First-principles data

| crystal | space group | system | method | remark | result | experiment |
|---|---|---|---|---|---|---|
| Ta2GaC MAX phase | P63/mmc | +1.5% uniaxial strain along [1-100] | MACE-MPA-0 (machine-learned potential) | - | volume 14.5 Å³/atom | - |
| B6NP5 | Pmm2 | (001) in-plane biaxial strain of -1.5% | GGA-PBEsol | - | mean electron mass 0.39 m_e | - |
| SrAu3Ni2 | P6/mmm | - | SevenNet-0 (machine-learned potential) | - | bulk modulus 127 GPa | - |
| InSiTe3 | - | 2D slab | TASK | - | hole mass (harmonic mean over directions) 0.376 m_e | - |
| C2F6Se | P21/m | on the lattice of C2F6S | rev-vdW-DF2 | - | mean distance to the nearest neighbour 1.558 Å; mean distance from the Se site to its 4 nearest neighbours 1.769 Å | - |
| C4H10N4O2 | P-1 | - | r2SCAN+rVV10 | doubtful | hole mass (harmonic mean over directions) 5.477 m_e | - |
| Ag5Al4 | P-1 | +1.5% uniaxial strain along [001], other dimensions held | v2-sregTM | - | computed band gap 0.00 eV | - |
| CuSnBi | R-3m | 1.5 GPa | r²SCAN | - | volume 23.9 Å³/atom | - |
| ordered Cd0.5Zn0.5Te | P4/mmm | - | r²SCAN | - | density of states within about 0.2 eV of the Fermi level 0.448 states/eV per atom; mean Fermi velocity 4.859 10⁵ m/s | - |
| Al5GaPBi2Sb3 | Cm | - | r²SCAN | - | energy of formation -0.20 eV/atom | - |
| PtNiCu2Al6 | P3m1 | - | PET-OMat-S (machine-learned potential) | - | shear modulus (Hill average) 69.64 GPa; Young's modulus (Hill average) 174.9 GPa; elastic constant C11 206.1 GPa; elastic constant C12 79.05 GPa; elastic constant C13 60.00 GPa; elastic constant C33 268.1 GPa | - |
| Ga2GeO5 | Cmcm | - | r²SCAN | - | lattice constant a 3.664 Å; lattice constant b 9.784 Å; lattice constant c 9.606 Å; density 5.633 g/cm³; mean distance to the nearest neighbour 1.875 Å | Ga2GeO5 (Pnnm): density 4.98 g/cm³ |
| Pb3STe2 | P-3m1 | - | r²SCAN | - | elastic Debye temperature 193.0 K | - |
| MgCdZnSe2S | P1 | P1 order with 56% unlike pairs | HSE | - | computed band gap 2.54 eV | - |
| Li2Ta2SeTe3 | P3m1 | at 1 GPa | HSE | - | volume 20.8 Å³/atom | - |
| Rh2Al3 | P-3m1 | - | GGA-PBEsol | - | energy of formation -0.81 eV/atom | - |
| CaCuFeGe2 | I-4m2 | (001) in-plane biaxial strain of +2.4% | GGA-PBEsol | not the ground state | density of states within about 0.2 eV of the Fermi level 0.650 states/eV per atom; spin polarisation near the Fermi level -32.23 %; largest spin moment on one atom 2.063 μB; energy relative to the unstrained cell 6.402 meV/atom; mean in-plane stress, positive in tension 2.722 GPa | - |
| IrNiCu3Al5 | P4mm | - | r²SCAN | - | volume 12.8 Å³/atom | - |
| 15R-carborundum | - | [1-100] axis strained by +1.6%, remaining dimensions unchanged | HSE | - | computed smallest direct gap 4.243 eV | unstrained SiC (3C, F-43m): smallest direct gap 6.0 eV (298 K) |
| MgTi3Pt4 | R-3m | - | LDA (VWN) | - | density of states within about 0.2 eV of the Fermi level 0.867 states/eV per atom | - |
| diyttrium tricarbide (Y2C3) | I-43d | [001] axis strained by +2.4%, remaining dimensions unchanged | TM | - | density of states within about 0.4 eV of the Fermi level 0.350 states/eV per atom | - |
| C6F8O4 | P-1 | 4.5 GPa | HSE06+D3(BJ) | - | lowest optical phonon at the zone centre (negative if imaginary) 71.36 cm⁻¹ | - |
| In7Te | Fm-3m | [110] axis strained uniaxially by +0.75% | r²SCAN | doubtful: the k-mesh, or the interpolation on it, may be too coarse | density of states within about 0.2 eV of the Fermi level 0.350 states/eV per atom; energy relative to the unstrained cell 0.055 meV/atom; uniaxial stress, positive in tension 0.194 GPa | - |
| ilmenite-type zinc metagermanate | - | [0001]–[1-100] shear strain: +0.75% | GGA-PBEsol | doubtful | hole mass (harmonic mean over directions) 2.045 m_e | - |